Computed values

With LAK on r2SCAN geometries, we obtain for a Zn atom (bonded to 4 O; 3.01 Å from the defect) at interstitial H (charge -1; as H on metal; nearest metals In at 1.8 Å, In at 1.9 Å, Zn at 2.8 Å, Zn at 3.0 Å and Zn at 3.3 Å) in InGaZnO4 (amorphous, low density, 5.24 g/cm³) (remark: such values missed their lab check; a learned potential made the glass; usually not the lowest form at this charge; includes a lasting rearrangement of the glass) a zinc-67 quadrupolar coupling C_Q of -43.8 MHz.